Simulation summary

DFT (PBEsol) gives the band of the O-H stretch of OH bonded to two Al (the higher in wavenumber of 2 such; 2 modes per cell) at the reacting site before the step O-H* + Hf(MeCp)2Me(OMe) → O-Hf(MeCp)2(OMe)* + CH4 on hydroxylated (0001) surface of α-Al2O3 at a bridging OH coverage of 15.3 nm⁻² (cell area 1.4 nm²) (remark: not checked against measurements) an infrared intensity (per cell, field normal to the surface) of 23 km/mol.
DFT (PBEsol) predicts that the band of the rock of OH2 bonded to Zr (mixed with the wag of OH2 bonded to Zr; bend of OH bonded to two Zr; one mode per cell) on hydroxylated m-ZrO2(-111) with 2.3 terminal OH, 2.3 bridging OH and 2.3 adsorbed H2O per nm² (cell area 1.3 nm²) (remark: not checked against measurements; rough, from few k-points) has an infrared intensity (per cell, summed over both in-plane directions) of 210 km/mol.
DFT (PBEsol) gives the band of the bend of OH bonded to three La (the highest in wavenumber of 6 such; one mode per cell) on hydroxylated hexagonal La2O3(0001), with 10.0 OH per nm² (1.2 nm² cell) (remark: not checked against measurements; one of several forms of this termination) an infrared intensity (per cell, field normal to the surface) of 0.1 km/mol.
r2SCAN+rVV10 gives the band of the bend of OH bonded to two Hf (the higher in wavenumber of 2 such; one mode per cell) at the reacting site before the step O-H* + ZnEt2 → O-ZnEt* + C2H6 on hydroxylated monoclinic HfO2(-111), with 2.3 terminal OH and 2.3 bridging OH per nm² (1.3 nm² cell) (remark: not checked against measurements) an infrared intensity (per cell, field normal to the surface) of 0.4 km/mol.
DFT (PBEsol) gives the band of the bend of OH bonded to Si (mixed with the Si-O stretch of OH bonded to Si; motion of the slab's own bonds; the lower in wavenumber of 2 such; one mode per cell) at the reacting site before the step O-H* + SiCl4 → O-SiCl3* + HCl on amorphous SiO2 with 4.1 OH/nm² (cell area 1.5 nm²) (remark: not checked against measurements; one small patch, and a learned potential made the glass; less sure, as it couples to atoms that were held; rough, from few k-points) an infrared intensity (per cell, summed over both in-plane directions) of 380 km/mol.
rev-vdW-DF2 predicts that the band of the wag of SH2 bonded to Zn (the lower in wavenumber of 2 such; 3 modes per cell) on sphalerite-type ZnS(110) with a 2:1 mix of molecular and dissociated (SH + H) H2S, totaling one molecule per surface Zn (cell area 1.2 nm²) (remark: not checked against measurements) has an infrared intensity (per cell, field normal to the surface) of 7.6 km/mol.
r2SCAN+rVV10 predicts that the band of the antisymmetric Ge-H stretch of GeH3 bonded to Si (2 modes per cell) at the reacting site after the step GeH4(g) → GeH3* + H* (at the two atoms of one dimer (bare Si and bare Si)) on bare Si(001) slab with the (2×1) reconstruction (cell area 2.4 nm²) (remark: not checked against measurements; this method's intensities are noisy on Si and Ge, and weak ones by twofold or more; the product may have lower forms) has an infrared intensity (per cell, field normal to the surface) of 15 km/mol.
rev-vdW-DF2 predicts that the band of the wag of CH2 bonded to C and S (mixed with the rock of CH3 bonded to C; one mode per cell) at the reacting site after the step EtSH → SEt* + H* (EtSH dissociates at a bond to H) on clean Co(0001) surface (cell area 0.8 nm²) (remark: not checked against measurements; the product may have lower forms) has an infrared intensity (per cell, field normal to the surface) of 12 km/mol.
r2SCAN+rVV10 gives the band of the twist of NH2 bonded to Al and Hf (mixed with the bend of NH bonded to three Al; wag of NH2 bonded to Al and Hf; one mode per cell) at the reacting site after the step N-H* + HfCl4 → N-HfCl3* + HCl on AlN(10-10) surface with each top-layer Al capped by one NH2 and each top-layer N by one H (cell area 0.9 nm²) (remark: not checked against measurements; noisy force constants; the product may have lower forms) an infrared intensity (per cell, field normal to the surface) of 25 km/mol.
rev-vdW-DF2 predicts that the band of the skeletal bend at N bonded to two C and Hf (mixed with the skeletal bend at Hf bonded to four N and Si; one mode per cell) at the reacting site after the step Hf(NEtMe)4 → Hf(NEtMe)3* + NEtMe* on bare β-Si3N4(0001) (1.5 nm² cell) (remark: not checked against measurements; the product may have lower forms) has an infrared intensity (per cell, field normal to the surface) of 0.0 km/mol.
DFT (PBEsol) predicts that the band of the Ge-H stretch of GeH bonded to three Ge (3 modes per cell) at the reacting site after the step Ge-H* + Hf(NMe2)4 → Ge-Hf(NMe2)3* + HNMe2 on H–Ge(100)(2×1) with one Ge–H bond per dimer atom (cell area 1.3 nm²) (remark: not checked against measurements; the product may have lower forms) has an infrared intensity (per cell, field normal to the surface) of 57 km/mol.
r2SCAN+rVV10 gives the band of the symmetric N-H stretch of NH2 bonded to two Mo (one mode per cell) at the reacting site after the step NH3 → NH2* + H* (NH3 dissociates at a bond to H) on clean Mo(110) surface (cell area 1.1 nm²) (remark: not checked against measurements; the product may have lower forms) an infrared intensity (per cell, field normal to the surface) of 5.2 km/mol.
rev-vdW-DF2 predicts that the band of the antisymmetric C-H stretch of CH3 bonded to N (the higher in wavenumber of 2 such; 3 modes per cell) at the reacting site after the step Si-H* + Hf(NMe2)4 → Si-Hf(NMe2)3* + HNMe2 on H-saturated Si0.5Ge0.5(100)-(2×1) with one H per dimerized surface atom (cell area 1.2 nm²) (remark: not checked against measurements; one random arrangement of the alloy; the product may have lower forms) has an infrared intensity (per cell, field normal to the surface) of 4.2 km/mol.
r2SCAN+rVV10 gives the band of the bend of NH bonded to three Ga (12 modes per cell) on GaN(10-10), with one F on each top Ga and one H on each top N (cell area 1.0 nm²) (remark: not checked against measurements) an infrared intensity (per cell, field normal to the surface) of 11 km/mol.